First-principles data

- tetragonal Ag5FCl4 (space group I4/mmm, No. 139), +2.4% (001) biaxial strain, out-of-plane dimension fixed: DFT-PBEsol strain energy per atom 5.993 meV/atom, mean in-plane stress (negative in compression) 2.010 GPa
- orthorhombic In5PSb4 (space group Cmmm, No. 65), under 1 GPa pressure: DFT (r2SCAN) density of states within about 0.2 eV of the Fermi energy 0.437 states/eV per atom
- orthorhombic InGa4AlSb6 (space group Pmm2, No. 25): r2SCAN+D3(BJ) (remark: doubtful: it includes the strain energy of another functional's geometry) formation enthalpy -0.20 eV atom⁻¹
- CuPN2 (space group I-42d), -2.4% uniaxial strain along [001], other dimensions held: WC (remark: doubtful) hole conductivity effective mass (directional harmonic mean) 2.028 mₑ
- orthorhombic SrNiIn (space group Pnma, No. 62): vdW-DF-cx calculated bandgap 0.00 eV
- HfSn4Se10 (space group P-3m1), +1% biaxial strain in the (0001) plane: r2SCAN+rVV10 CBM effective mass 0.46 mₑ
- monoclinic W4Ir3RhCo2 (space group C2, No. 5), same cell size and shape as Ru4Ir3RhCo2: rMS-RPBEl density of states within about 0.2 eV of the Fermi energy 0.738 states/eV per atom
- tetragonal ZrVFe2Ir2Ga2 (space group P-4m2, No. 115): DFT (r2SCAN) magnetic moment 0.17 μB/atom
- Ge2ZrSnO6 (space group P4/mmm): DFT (LDA) atomic volume 12.8 Å3/atom
- La2Mn3ZnSi4 (space group P-4m2), no spin: DFT-PBEsol (remark: doubtful) lattice parameter c 10.25 Å
- Mn2IrCo2PdGa2 (space group P-4m2), at 2 GPa: DFT (r2SCAN) lattice constant a 4.193 Å, lattice parameter c 5.888 Å, mass density 10.68 g/cc, ⟨dNN⟩ 2.556 Å, shortest bond length from Ga to its first coordination sphere 2.558 Å, maximum first-shell bond length around gallium 2.565 Å
- tetragonal Fe8Si (space group I4/mmm, No. 139), spin polarization neglected: OFR2 density of states within about 0.4 eV of the Fermi energy 1.479 states/eV per atom
- TaIn2 (space group P6222), on the lattice of TaSn2: hybrid DFT (HSE06) calculated bandgap 0.00 eV
- tetragonal TaCo5Zn4 (space group P4/mmm, No. 123): hybrid DFT (HSE06) (remark: doubtful: the cell isn't fully relaxed) atomic volume 13.5 Å3/atom
- monoclinic B6As5Sb (space group Pm, No. 6): GFN1-xTB (tight binding) CBM effective mass 0.33 mₑ
- monoclinic Ta2V4FeIr (space group Pm, No. 6), +1% uniaxial deformation along [010], cell otherwise fixed: hybrid DFT (HSE06) density of states within about 0.2 eV of the Fermi energy 0.425 states/eV per atom
- monoclinic Ti2W2CoPt3Si8 (space group C2/m, No. 12), under 16 GPa pressure: DFT (r2SCAN) density of states within about 0.4 eV of the Fermi energy 0.410 states/eV per atom
- monoclinic Mg2Al2ZnS6 (space group C2/m, No. 12): hybrid DFT (HSE06) (remark: doubtful: it includes the strain energy of another functional's geometry) formation enthalpy -1.20 eV atom⁻¹
- hexagonal FeCoIn (space group P6_3/mmc, No. 194): PBEsol+DMFT maximum PM-phase persistent d-shell moment 2.362 Bohr magnetons, maximum instantaneous local moment of a d shell 2.618 Bohr magnetons
- Ni2CoAgIn2 (space group Amm2): BEEF-vdW density of states within about 0.2 eV of the Fermi energy 0.795 states/eV per atom, degree of spin polarisation around EF -37.23 %, largest local magnetic moment (spin contribution) 1.799 Bohr magnetons
- monoclinic RbTlIn2ICl3 (space group Pm, No. 6): hybrid DFT (HSE06) calculated direct band gap 2.760 eV
- orthorhombic ZrPdSi (space group Pnma, No. 62), under 4 GPa pressure: DFT (r2SCAN) maximum first-shell bond length around silicon 2.814 Å, relative volume change -2.205 %
- Y2SeO6 (space group I-42m): AM05 atomic volume 13.5 Å3/atom
- monoclinic Mo3S4Se2 (space group Cm, No. 8), +3% (001) biaxial strain, out-of-plane dimension fixed: GFN1-xTB (tight binding) (remark: doubtful: it relaxed to a cell whose proportions differ from the given one's by over 8%) calculated direct band gap 1.141 eV